First-principles data

trigonal Ga3BP3Sb (P3m1) | PET-OMAD-S (machine-learned potential) | elastic tensor component C44 29.69 GPa | ν (Hill average) 0.310 | Vickers hardness (empirical model) 5.109 GPa | aggregate compressional wave velocity VP 5.154 km s⁻¹ | aggregate shear-wave velocity VS 2.703 km s⁻¹ | Debye temperature ΘD from the average sound velocity 334.5 K
tetragonal LaCoNiP2 (I-4m2) | PET-OMat-S (machine-learned potential) | elastic tensor component C44 44.48 GPa | ν (Hill average) 0.331 | aggregate compressional wave velocity VP 5.004 km s⁻¹ | aggregate shear-wave velocity VS 2.514 km s⁻¹ | Debye temperature ΘD from the average sound velocity 332.4 K